First-principles data

[r²SCAN+U] Ca2TiReO6 (space group P21/m): magnitude of the Re spin magnetic moment with spin-orbit coupling = 1.15 μB
[r2SCAN meta-GGA] Rb2Pu3O14Te2 (space group P-1): magnitude of the Pu spin magnetic moment with spin-orbit coupling = 1.52 μB, net spin magnetisation including spin-orbit coupling = 1.88 μB per formula unit
[r²SCAN+rVV10] AuFr2O2 (space group I4/mmm): magnitude of the Au spin magnetic moment with spin-orbit coupling = 0.22 μB, magnitude of the O spin magnetic moment with spin-orbit coupling = 0.33 μB, net spin magnetisation including spin-orbit coupling = 0.98 μB per formula unit
[r²SCAN+U] Yb2CuPo2O14S2 (space group P-1): magnitude of the Yb spin magnetic moment with spin-orbit coupling = 0.86 μB, magnitude of the Cu spin magnetic moment with spin-orbit coupling = 0.70 μB
[r²SCAN+rVV10] GdTlP2S6 (space group P21): magnitude of the Gd spin magnetic moment with spin-orbit coupling = 6.97 μB, net spin magnetisation including spin-orbit coupling = 6.97 μB per formula unit
[r²SCAN+rVV10] ReRb2Br2Cl4 (space group I4/mmm): magnitude of the Re spin magnetic moment with spin-orbit coupling = 1.78 μB
[r²SCAN+U] MnSb2O6 (space group C2/m): magnitude of the Mn spin magnetic moment with spin-orbit coupling = 4.04 μB
[r²SCAN+U] NpNiPb2O8 (space group Cmmm): magnitude of the Ni spin magnetic moment with spin-orbit coupling = 1.70 μB, magnitude of the Np spin magnetic moment with spin-orbit coupling = 0.99 μB
[r²SCAN+rVV10] OsSrCl6 (space group R-3m): magnitude of the Os spin magnetic moment with spin-orbit coupling = 1.01 μB
[r2SCAN meta-GGA] Al3Pd2Yb (space group P6/mmm): magnitude of the Yb spin magnetic moment with spin-orbit coupling = 0.20 μB
[r²SCAN+rVV10] BiSr4AsN (space group Cmcm): magnitude of the N spin magnetic moment with spin-orbit coupling = 0.26 μB, net spin magnetisation including spin-orbit coupling = 0.25 μB per formula unit
[r2SCAN meta-GGA] WGdN3 (space group P21/m): magnitude of the Gd spin magnetic moment with spin-orbit coupling = 6.83 μB
[r²SCAN+U] PtCuAsO6 (space group C2/c): magnitude of the Cu spin magnetic moment with spin-orbit coupling = 0.77 μB, magnitude of the Pt spin magnetic moment with spin-orbit coupling = 0.19 μB, net spin magnetisation including spin-orbit coupling = 1.91 μB per formula unit
[r2SCAN meta-GGA] MnSn3 (space group Cmce): magnitude of the Mn spin magnetic moment with spin-orbit coupling = 3.64 μB
[r²SCAN+rVV10] PaLiRbS3 (space group Cmcm): magnitude of the Pa spin magnetic moment with spin-orbit coupling = 0.85 μB
[r²SCAN+U] V2PuPbO8 (space group C2/m): magnitude of the Pu spin magnetic moment with spin-orbit coupling = 3.35 μB, net spin magnetisation including spin-orbit coupling = 3.84 μB per formula unit